Computed values

| Crystal | Theory | Remark | Result |
|---|---|---|---|
| amorphous As₂₇Ge₈Se₅₀Te₁₄.₉ | HSE06 hybrid DFT | a learned potential made the glass | theoretical band gap (tail states excluded) 1.97 eV |
| amorphous Al43Si40La17 oxynitride with 32% N | r2SCAN meta-GGA | a learned potential made the glass | energy of formation (E_form) -2.507 eV atom⁻¹ |